Calculated properties

Rb6SnF12 in R-3; r2SCAN meta-GGA; nearest neighbours (Sn–F): 1.98 Å; nearest neighbours (F–F): 2.37 Å; nearest neighbours (Rb–F): 2.72 Å
monoclinic NiZnAgF₆ in C2/c, #15; r2SCAN+U; electrons per atom (filled shells, Ag 4d): 9.3; band centre from the valence band top (filled shells, Ag 4d): -2.23 eV; electrons per atom (filled shells, Zn 3d): 9.9; band centre from the valence band top (filled shells, Zn 3d): -3.68 eV; electrons per atom (filled shells, Ni 3d): 8.1; band centre from the valence band top (filled shells, Ni 3d): -2.04 eV
hexagonal NiMn₃Nb₂ in P6₃/mmc, #194; r2SCAN meta-GGA; resistivity times mean free path along worst axis: 24.9 ×10⁻¹⁶ Ω m²
tetragonal Cu₂BiKF₈ in I422, #97; HSE06 hybrid DFT; calculated least direct gap: 4.98 eV; calculated band gap with spin-orbit coupling: 4.70 eV
cubic NpYTl₂O₆ in Fm3̄m, #225, 237Np Mössbauer effect; r2SCAN meta-GGA; isomer shift against NpAl2 (Np): -83 mm/s; quadrupole coupling (Np): 0.00 mm/s
NbNiIrGa in I-4m2; r2SCAN meta-GGA; states at the Fermi level per eV per atom of its element (Nb 4d): 0.13; states at the Fermi level per eV per atom of its element (Ni 3d): 0.12; states at the Fermi level per eV per atom of its element (Ir 5d): 0.12; states at the Fermi level per eV per atom of its element (Ga 4s): 0.001; states at the Fermi level per eV per atom of its element (Ga 4p): 0.089
Pt7InBi2P2 in I4/mmm; r2SCAN meta-GGA; nearest neighbours (Pt–P): 2.29 Å; nearest neighbours (Pt–In): 2.79 Å; nearest neighbours (Pt–Bi): 2.84 Å
orthorhombic Au₂PtCa₅ in Pbam, #55; r2SCAN meta-GGA; interband ε2 (3 eV): 2.4; interband ε2 (5 eV): 4.7
trigonal ZnRaPH in P3m1, #156; r2SCAN meta-GGA; nearest neighbours (Zn–H): 1.71 Å; nearest neighbours (Zn–P): 2.51 Å; nearest neighbours (Ra–H): 2.58 Å
triclinic W₁₄Na₅O₄₄ in P1̄, #2; r2SCAN+U; plasma frequency: 0.82 eV; rms Fermi velocity: 2.92 ×10⁵ m/s; resistivity times mean free path: 216 ×10⁻¹⁶ Ω m²; lowest plasma frequency: 0.01 eV; highest plasma frequency: 1.37 eV; resistivity times mean free path along best axis: 77.8 ×10⁻¹⁶ Ω m²
Na2Sc2Sb2O in I4/mmm; r2SCAN meta-GGA; states at Fermi level with spin-orbit coupling: 0.05 per eV per atom
monoclinic RuYGe₂ in P2₁/m, #11; r2SCAN meta-GGA; permittivity at 633 nm (ε1): 2.5; permittivity at 633 nm (ε2): 17
orthorhombic Ag₅As in Cmmm, #65; r2SCAN meta-GGA; plasma frequency: 5.56 eV; rms Fermi velocity: 8.88 ×10⁵ m/s; resistivity times mean free path: 14.7 ×10⁻¹⁶ Ω m²; lowest plasma frequency: 5.14 eV; highest plasma frequency: 5.89 eV; resistivity times mean free path along best axis: 13.1 ×10⁻¹⁶ Ω m²
cubic ThNiF₆ in Fm3̄m, #225; r2SCAN+U; largest spin moment within a sphere: 1.76 μB
cubic ZrHf₃N in Pm3̄m, #221; r2SCAN meta-GGA (remark: metallic, and in good metals electrons carry most of the heat); electronic thermal conductivity by Wiedemann Franz at 300 K: 25 W/(m K); bulk over shear modulus: 1.84; longitudinal sound speed: 4.71 km/s; transverse sound speed: 2.64 km/s; mean sound speed: 2.94 km/s; Debye temperature: 332 K; minimum lattice thermal conductivity: 0.80 W/(m K)
tetragonal RbO₂H₂F in P4̄2₁m, #113; r2SCAN meta-GGA; distance to the next valence band: 0.00 eV
LiTlUSe3 in Cmcm; r2SCAN+rVV10; sizes of spin moments (with spin-orbit coupling, U): 1.86 μB
orthorhombic Au₃AgMg₂Y₃ in Amm2, #38; r2SCAN meta-GGA; absorption of a small sphere in water (400 to 700 nm): 26 μm²/μm³; absorption of a small sphere in water (700 to 1350 nm): 6.2 μm²/μm³
trigonal La₂Au₄GeBi in P3̄m1, #164; r2SCAN meta-GGA; plasma frequency: 3.42 eV; rms Fermi velocity: 5.20 ×10⁵ m/s; resistivity times mean free path: 23.5 ×10⁻¹⁶ Ω m²; lowest plasma frequency: 2.59 eV; highest plasma frequency: 3.77 eV; resistivity times mean free path along best axis: 19.9 ×10⁻¹⁶ Ω m²
orthorhombic CuZrLa in Cmcm, #63; r2SCAN meta-GGA; interband ε2 (3 eV): 11; interband ε2 (5 eV): 7.4
monoclinic RbNpP₂O₈ in C2/m, #12; r2SCAN shifted to the HSE06 gap; refractive index at long wavelengths: 1.72; electronic permittivity: 2.95; refractive index at 589 nm: 1.76; birefringence at long wavelengths: 0.046; birefringence at 589 nm: 0.059; Abbe number: 19
SrMn(PO4)2 in P-1; r2SCAN+U; volume: 12.5 Å³ per atom
trigonal SnMgTeO₆ in P321, #150; r2SCAN meta-GGA; electrons per atom (filled shells, Sn 5s): 0.6; band centre from the valence band top (filled shells, Sn 5s): -6.40 eV; electrons per atom (filled shells, Sn 5p): 0.9; band centre from the valence band top (filled shells, Sn 5p): -3.88 eV; electrons per atom (filled shells, Te 5s): 0.7; band centre from the valence band top (filled shells, Te 5s): -9.24 eV
cubic BiNi₄Mg in F4̄3m, #216; r2SCAN meta-GGA; states at the Fermi level per eV per atom of its element (Ni 3d): 0.91; states at the Fermi level per eV per atom of its element (Bi 6s): 0.029; states at the Fermi level per eV per atom of its element (Bi 6p): 0.55